Calculated properties

1. amorphous In-Ga-Zn oxide (In:Ga:Zn = 3:1:2), O atom (of those within 4 Å) whose 1s level changes most at an O vacancy holding one H (charge -1; with two electrons trapped on metals): r²SCAN ΔSCF (remark: not checked against measurements; a learned potential made the glass; without the cell's charged background, about 0.2 eV higher per unit of positive charge; most sites may ionize in a larger cell; some sites aren't minima in HSE06; some sites include a lasting rearrangement of the glass; most sites are probably less stable than at charge +1) mean O 1s core-level binding-energy shift over 22 sites (relative to the O mean in the defect-free film) -0.38 eV, O 1s binding energy minus its mean over O atoms in the defect-free film, lowest of 22 sites -0.96 eV, ΔBE(O 1s) relative to the O mean in the defect-free film (max of 22 sites) 0.68 eV, average O 1s binding energy of the 4 sites bonded to 2 In and 1 Ga minus the average for O in the defect-free film -0.07 eV, mean O 1s core-level binding-energy shift over the 3 sites bonded to 2 In, 1 Ga and 1 Zn (relative to the O mean in the defect-free film) -0.19 eV, average O 1s binding energy of the 3 sites bonded to 2 In and 1 Zn minus the average for O in the defect-free film -0.78 eV
2. O vacancy near the interface of HfO<sub>2</sub>/SiO<sub>2</sub> on Si(110), 0.5 Å into the amorphous SiO2 from interface 1, the upper (110) face of Si against SiO2, total charge 0, reaction: Si-Si + HF → Si-F + H-Si: r²SCAN+rVV10 + transition-state theory with a kT/h prefactor (remark: one path at one site in one model; not checked against measurements) log10 of the ZPE-corrected reverse rate constant in s⁻¹ at 125 °C -18.2, log10 of the ZPE-corrected reverse rate constant in s⁻¹ at 400 °C -5.2
3. 2-atom Bi cluster on θ-TaN(0001) terminated by one monolayer of NH in the next N positions, unreacted with the surface: r²SCAN+rVV10 (remark: this method missed its lab check; the program warned about an electronic state; the slab's magnetism may be an artefact; an idealized termination) heaped or upright form energy, taken relative to the flat-lying form 0.19 eV
4. silicon nitride wet-etch step in which water, aided by HF, cleaves the Si-N bond of the model cluster Si(NH<sub>2</sub>)<sub>3</sub>-NH<sub>2</sub> in aqueous solution, 3 added explicit waters, c(etchant) = 1 mol/L, along the associative path: r²SCAN-D4/SMD//B3LYP-D4 (remark: this method missed its lab check; another of the molecules may react from a side branch more easily; ωB97M-V's Si-N barriers are far below those from measured etch rates) ΔG‡(25 °C, largest rise from reactants or any earlier minimum) 40.4 kJ/mol, log10(k<sub>Eyring</sub>/s⁻¹) per bond at 25 °C with 1 mol/L etchant 5.7
5. reaction NbI<sub>5</sub>(g) + e⁻ → NbI<sub>4</sub>(g) + I⁻(g): CCSD(T)//ωB97X-D3(BJ) (remark: not checked against measurements) thermochemical reaction threshold ΔE(0 K) -1.65 eV
6. the intermediate in the aqueous oxidation of the Si-Si bond of Si(SiH3)2F-SiH3 (a cluster model of silicon) by H2O2 with HF, 3 further explicit waters, etchant at 1 mol/L, its parts already together, multistep oxidation; at this point: adduct: ωB97M-V/SMD//B3LYP-D4 Wiberg bond order between the central Si and the leaving Si 0.95, IAO partial charge of the central Si 0.55 e, charge of the departing Si atom in the intrinsic atomic orbital basis 0.36 e, Wiberg bond index of the newly formed Si–O bond 0.29
7. zinc-doped zinc blende BeO, 25 at.% on the cation sublattice, 0 GPa, Be<sub>36</sub>Zn<sub>12</sub>O<sub>48</sub> quasirandom supercell, single configuration: DFT-LDA (remark: the same calculation in HSE06 missed its lab check) theoretical band gap (counting any defect levels) 3.98 eV
8. amorphous In-Ga oxide (In:Ga = 1:5), Ga atom (bonded to 4 O; to 5 O without the defect; 3.45 Å from the defect) at an O vacancy with two H 4.0 and 5.8 Å away (charge +2; as one H on metal and a hydroxyl; the missing O was bonded to 3 Ga; the metals nearest to the vacant site are Ga at 2.1 Å, Ga at 2.2 Å, Ga at 2.6 Å, Ga at 2.8 Å and Ga at 3.0 Å): HSE06 on r²SCAN geometries (remark: such values missed their lab check; a learned potential made the glass; includes a lasting rearrangement of the glass) ⁷¹Ga QCC (C_Q) -20.4 MHz
9. α-In<sub>2</sub>Se<sub>3</sub>-prototype monolayer AlInSeTe<sub>2</sub> (top to bottom Te-In-Se-Al-Te), AbCaB phase, octahedral–octahedral, middle anion central, in-plane lattice held at the polar value, zero at the polar form with the fourfold cation beneath: DFT-LDA (remark: not checked against measurements; the gap closes away from the polar form, so it's sensitive to the k-mesh) energy relative to the polar form 426.08 meV per 5-atom cell
10. a-In-Zn-O (cation ratio In:Zn = 1:2), Zn atom (bonded to 4 O; 3.51 Å from the defect) at interstitial H (charge +1; as a hydroxyl; nearest metals Zn at 2.3 Å, Zn at 2.5 Å, Zn at 2.5 Å, In at 2.6 Å and Zn at 2.7 Å): r²SCAN (remark: not checked against measurements; a learned potential made the glass; without the cell's charged background, about 0.2 eV higher per unit of positive charge; with the core hole its sign may differ) initial-state contribution to the Zn 1s binding energy shift from the average over Zn atoms in the defect-free film -0.14 eV, change in the atom's initial-state Zn 1s binding energy on introducing the defect 0.00 eV
11. diamond cubic Si, S-Zn pair (S<sub>Si</sub>–Zn<sub>Si</sub>), charge +1, spin 1/2, about Cs symmetry, nucleus: Si with 3 Si at 2.33 to 2.35 Å and 1 Zn at 2.34 Å, 3.97 Å from the atom with the most spin: r²SCAN on HSE06 geometries (remark: probably depends on the cell's size) atomic spin population (Voronoi partitioning) 0.006 electrons
12. deprotonation of [Fe(C<sub>3</sub>H<sub>2</sub>O<sub>4</sub>)(H<sub>2</sub>O)<sub>4</sub>] in water to give [Fe(C<sub>3</sub>H<sub>2</sub>O<sub>4</sub>)(OH)(H<sub>2</sub>O)<sub>2</sub>]⁻, H<sub>2</sub>O and H⁺, ligand, in any protonation state: malonate: r²SCAN-D4/SMD//B3LYP-D4 with no outer waters and a literature proton hydration energy (remark: the same calculation in ωB97M-V/SMD missed its lab check; the method's mean absolute error on like measurements is 4.0 log units) acid dissociation exponent at 25 °C 9.2